Simulation summary

[DFT (PBEsol)] Sn3Ge3Si8 [P1, triclinic]: density of states within about 0.4 eV of the Fermi level = 0.076 states/eV per atom